{"formula": "orthorhombic Sr3Al2N4(010)", "sg": "Pnna", "case": "terminated by a half-occupied layer of SrAl over N, from the bulk band edges", "xc": "hybrid DFT (HSE06)", "electron affinity [eV]": -0.95}
{"formula": "orthorhombic Bi2CoO3(SO4)", "sg": "Pbcm", "case": "(010)-oriented surface, terminated by a half-occupied layer of O over Co, from the bulk band edges", "xc": "hybrid DFT (HSE06)", "electron affinity [eV]": 3.47}
{"formula": "double perovskite Sr2InOsO6(001)", "case": "terminated by O over 2 Sr, from the bulk band edges", "xc": "DFT (r2SCAN)", "electron affinity [eV]": 1.57}
{"formula": "RbCuCl3", "sg": "C2/c", "case": "(001) surface, ending in Rb over Cl, from the bulk band edges", "xc": "DFT (r2SCAN)", "electron affinity [eV]": 5.01}
{"formula": "WZ indium arsenide(21-30)", "case": "terminated by InAs over InAs, from the bulk band edges", "xc": "r2SCAN+rVV10", "electron affinity [eV]": 4.84, "experimental value": "InAs (F-43m): electron affinity = 4.9 eV (300 K)"}
{"formula": "orthorhombic Ca2Ru2O7(101)", "sg": "Ima2", "case": "terminated by a half-occupied layer of O over O and 2 O, from the bulk band edges", "xc": "hybrid DFT (HSE06)", "electron affinity [eV]": 4.49}
{"formula": "triclinic Cs(C2HO4)(C2H2O4)·2H2O(10-1)", "sg": "P-1", "case": "terminated by O over 2 H, from the bulk band edges", "xc": "hybrid DFT (HSE06)", "electron affinity [eV]": 2.61}
{"formula": "triclinic InV2O6(110)", "sg": "P-1", "case": "terminated by 2 O over 2 O and V2O, from the bulk band edges", "xc": "r2SCAN+U", "electron affinity [eV]": 4.95}